{"compound": "MoOCl4 adsorbed on the Si-terminated (112) surface of tetragonal MoSi2 precovered with Si at 16.9 nm⁻²", "system": "surface cell area 1.24 nm²", "method": "rev-vdW-DF2", "remark": "the surface itself rearranges; the layer rearranges into a lower form than its reference; the layer has a lower arrangement that the search missed", "d_min(Mo–Si), adsorbate Mo to surface Si [angstrom]": 2.55, "d_min(Cl–Si), adsorbate Cl to surface Si [angstrom]": 2.54, "d_min(O–Si), adsorbate O to surface Si [angstrom]": 1.69, "r_max(Mo–Cl), adsorbate-internal bonds [angstrom]": 2.49, "intramolecular Mo–O bond length of the adsorbed species [angstrom]": 1.86}